Calculated properties

| crystal | symmetry | method | remark | highest phonon wavenumber at q = 0 (without LO–TO splitting) [1/cm] | observed |
|---|---|---|---|---|---|
| cubic ZrO2 | Fm-3m | vdW-DF3-opt2 | without LO-TO splitting | 565 | ZrO2 (monoclinic, P21/c): highest zone-centre phonon = 757 cm⁻¹ (highest Raman-active mode, Raman spectroscopy) |
| K4Nb6O17 | Pna21 | revPBE+D3 | without LO-TO splitting | 901 | - |